DFT results

Q: What does r²SCAN+rVV10 give for the etch step (*Si)3Si(OH) + HCl(g) → (*Si)2SiCl(OH) + *SiH (HCl breaking the Si-Si back bond) on Si(111), with one OH on each top Si atom (1.15 nm² cell)?
A: The new Si-Cl bond length in the product is 2.11 angstrom and the new Si-H bond length in the product is 1.50 angstrom.

Task: estimate the PBEsol (partly with r²SCAN force constants) + T-matrix and Boltzmann transport result for a substitutional Co impurity at the In site in ZnInGaO4 (No. 160) (ordered model, charge q = 0, n_def = 1×10²⁰ cm⁻³) (remark: the same calculation in r2SCAN missed its lab check; the real, disordered material conducts heat much less well).
Answer: avg. phonon-defect scattering rate (ΔM only, f = 3 THz) 11 ns⁻¹

Task: estimate the HSE06 result for a pair made of a substitutional Y impurity at the Ge site and a substitutional Al impurity at the Ge site in quartz-type GeO2 (energetically preferred configuration in each charge state) (remark: the supercell may bias an open shell's anisotropy; not checked against measurements).
Answer: formation energy relative to the unstrained crystal at -1.5% hydrostatic volume strain, charge -1, Fermi energy at the valence band edge 97 meV, formation energy relative to the unstrained crystal at +1.5% hydrostatic volume strain, charge -1, Fermi energy at the valence band edge -103 meV, strain-induced shift in formation energy under -2% in-plane biaxial strain on (001), q = -1, EF = E_VBM 177 meV, strain-induced shift in formation energy under +2% in-plane biaxial strain on (001), q = -1, EF = E_VBM -248 meV, change in defect formation energy at -1% strain under uniaxial stress along [100] for charge state -1, most favorable orientation, Fermi level at the VBM 8 meV and change in defect formation energy at +1% strain under uniaxial stress along [100] for charge state -1, most favorable orientation, Fermi level at the VBM -75 meV

Task: estimate the RPBE//rev-vdW-DF2 result for the reaction Pt(CH2CHCH2)2* → Pt(CH2CHCH2)* + CH2CHCH2* on Si-terminated PtSi(011) (axes b < a < c) precovered with 5.7 I per nm² (simulation cell of 1.58 nm² in the surface plane) (remark: the layer rearranges into a higher form than its reference, and a lower one may exist).
Answer: transition-state energy relative to the gas-phase reactant 2.71 eV and TS energy shift, covered minus clean surface, gas-referenced 4.72 eV